{"compound": "BaSrTiF6", "space_group": "Imm2, no. 44", "method": "r2SCAN+U", "remark": "the magnetic order is undecided", "net magnetic moment [μB per atom]": 0.22}
{"compound": "ScTi3Co3Pd9", "space_group": "P-3m1", "method": "r2SCAN", "remark": "the magnetic order is undecided", "net magnetic moment [μB per atom]": 0.22}
{"compound": "Zr2TaFe6", "space_group": "P-3m1, no. 164", "method": "r2SCAN", "net magnetic moment [μB per atom]": 1.23}
{"compound": "LiCuMgCrO4", "space_group": "P2/m, no. 10", "method": "r2SCAN+U", "remark": "the magnetic order is undecided", "net magnetic moment [μB per atom]": 0.25}
{"compound": "BaLaV2O6", "space_group": "P4/mmm, no. 123", "method": "r2SCAN", "remark": "the magnetic order is undecided", "net magnetic moment [μB per atom]": 0.00}
{"compound": "Mo4Ir5Ge", "space_group": "C2/m, no. 12", "method": "r2SCAN", "net magnetic moment [μB per atom]": 0.00}
{"compound": "BaLaO2", "space_group": "C2/m", "method": "r2SCAN", "net magnetic moment [μB per atom]": 0.00}
{"compound": "Pb2HfReO6", "space_group": "C2/m, no. 12", "method": "r2SCAN", "net magnetic moment [μB per atom]": 0.00}